First-principles data

| compound | space group | method | result |
|---|---|---|---|
| Mg3MnCo2 | Fd-3m | r2SCAN meta-GGA | mean Bader charge (Mg) 1.39 e; mean Bader charge (Mn) -0.28 e; mean Bader charge (Co) -1.95 e |
| Rb4LaNp3Se8 | R-3m | r2SCAN+rVV10 | mean Bader charge (Rb) 0.79 e; mean Bader charge (La) 1.84 e; mean Bader charge (Np) 1.81 e; mean Bader charge (Se) -1.30 e |
| CaLa3Pt3 | R-3 | r2SCAN meta-GGA | mean Bader charge (Ca) 1.34 e; mean Bader charge (La) 1.41 e; mean Bader charge (Pt) -1.86 e |
| FrIrCl6 | R-3m | r2SCAN+rVV10 | mean Bader charge (Fr) 0.91 e; mean Bader charge (Ir) 1.39 e; mean Bader charge (Cl) -0.38 e |
| NaMnUSe4 | Imma | r2SCAN+rVV10 | mean Bader charge (Na) 0.84 e; mean Bader charge (Mn) 1.20 e; mean Bader charge (U) 1.99 e; mean Bader charge (Se) -1.01 e |
| Sc2AgIn | P4/mmm | r2SCAN meta-GGA | mean Bader charge (Sc) 1.47 e; mean Bader charge (Ag) -1.55 e; mean Bader charge (In) -1.38 e |
| Sr2ZnGe3 | Fmmm | r2SCAN meta-GGA | mean Bader charge (Sr) 1.36 e; mean Bader charge (Zn) -0.18 e; mean Bader charge (Ge) -0.85 e |
| VWMo6 | Cmmm | r2SCAN meta-GGA | mean Bader charge (V) 0.79 e; mean Bader charge (W) -0.25 e; mean Bader charge (Mo) -0.09 e |
| Ca3Ni2Al7 | R-3m | r2SCAN meta-GGA | mean Bader charge (Ca) 1.30 e; mean Bader charge (Ni) -2.65 e; mean Bader charge (Al) 0.20 e |
| Sr4Pt2Zn3 | C2/m | r2SCAN meta-GGA | mean Bader charge (Sr) 1.14 e; mean Bader charge (Pt) -1.63 e; mean Bader charge (Zn) -0.44 e |
| In3AlSb4 | I-42m | r2SCAN+rVV10 | mean Bader charge (In) 0.53 e; mean Bader charge (Al) 1.79 e; mean Bader charge (Sb) -0.84 e |
| Sr3Pd4P4 | Pmmm | r2SCAN meta-GGA | mean Bader charge (Sr) 1.42 e; mean Bader charge (Pd) -0.38 e; mean Bader charge (P) -0.69 e |
| RbPu2F7 | Cmmm | r2SCAN+U | mean Bader charge (Rb) 0.94 e; mean Bader charge (Pu) 2.34 e; mean Bader charge (F) -0.80 e |
| PdPtIn | C2/m | r2SCAN meta-GGA | mean Bader charge (Pd) -0.28 e; mean Bader charge (Pt) -0.62 e; mean Bader charge (In) 0.89 e |
| La2TaS6 | P21/c | r2SCAN meta-GGA | mean Bader charge (La) 1.95 e; mean Bader charge (Ta) 2.20 e; mean Bader charge (S) -1.02 e |
| ScAuZn | P-6m2 | r2SCAN meta-GGA | mean Bader charge (Sc) 1.63 e; mean Bader charge (Au) -1.45 e; mean Bader charge (Zn) -0.17 e |
| CaCuScSeS2 | Cmcm | r2SCAN meta-GGA | mean Bader charge (Ca) 1.53 e; mean Bader charge (Cu) 0.34 e; mean Bader charge (Sc) 1.84 e; mean Bader charge (Se) -1.17 e; mean Bader charge (S) -1.27 e |
| Sr5Ga9 | R-3m | r2SCAN meta-GGA | mean Bader charge (Sr) 1.27 e; mean Bader charge (Ga) -0.70 e |
| Ce2Ac2O7 | Fd-3m | r2SCAN meta-GGA | mean Bader charge (Ce) 2.34 e; mean Bader charge (Ac) 2.29 e; mean Bader charge (O) -1.32 e |
| filled skutterudite ThOs4P12 | - | r2SCAN meta-GGA | mean Bader charge (Th) 2.08 e; mean Bader charge (Os) 0.02 e; mean Bader charge (P) -0.18 e |
| Fe3Mo5N8 | C2/m | r2SCAN meta-GGA | mean Bader charge (Fe) 1.15 e; mean Bader charge (Mo) 1.60 e; mean Bader charge (N) -1.43 e |
| ScTiAu4 | P4/mmm | r2SCAN meta-GGA | mean Bader charge (Sc) 1.70 e; mean Bader charge (Ti) 1.57 e; mean Bader charge (Au) -0.82 e |
| La3Pt2B2N3 | I4/mmm | r2SCAN meta-GGA | mean Bader charge (La) 1.77 e; mean Bader charge (Pt) -0.65 e; mean Bader charge (B) 0.97 e; mean Bader charge (N) -1.99 e |
| Tl2AgCo3F12 | R-3m | r2SCAN+U | mean Bader charge (Tl) 0.93 e; mean Bader charge (Ag) 0.86 e; mean Bader charge (Co) 1.99 e; mean Bader charge (F) -0.72 e |
| Cs5SbS4F2 | Amm2 | r2SCAN+rVV10 | mean Bader charge (Cs) 0.85 e; mean Bader charge (Sb) 1.68 e; mean Bader charge (S) -1.03 e; mean Bader charge (F) -0.89 e |
| TiPt2Cu | I4/mmm | r2SCAN meta-GGA | mean Bader charge (Ti) 1.64 e; mean Bader charge (Pt) -0.89 e; mean Bader charge (Cu) 0.14 e |
| Zr3Co2Sn3 | Cmcm | r2SCAN meta-GGA | mean Bader charge (Zr) 1.40 e; mean Bader charge (Co) -0.88 e; mean Bader charge (Sn) -0.81 e |
| Rh2AuIn4 | R-3m | r2SCAN meta-GGA | mean Bader charge (Rh) -0.84 e; mean Bader charge (Au) -0.71 e; mean Bader charge (In) 0.60 e |
| Y8Ge3TeSe4 | R-3m | r2SCAN+rVV10 | mean Bader charge (Y) 1.74 e; mean Bader charge (Ge) -2.12 e; mean Bader charge (Te) -1.48 e; mean Bader charge (Se) -1.52 e |
| NdTl3 | Pm-3m | r2SCAN meta-GGA | mean Bader charge (Nd) 1.37 e; mean Bader charge (Tl) -0.46 e |
| Cs6AuH3Br2 | C2/m | r2SCAN+rVV10 | mean Bader charge (Cs) 0.79 e; mean Bader charge (Au) -0.78 e; mean Bader charge (H) -0.76 e; mean Bader charge (Br) -0.83 e |
| T-phase Mg3Mn2Al18 | - | r2SCAN meta-GGA | mean Bader charge (Mg) 1.51 e; mean Bader charge (Mn) -2.01 e; mean Bader charge (Al) -0.03 e |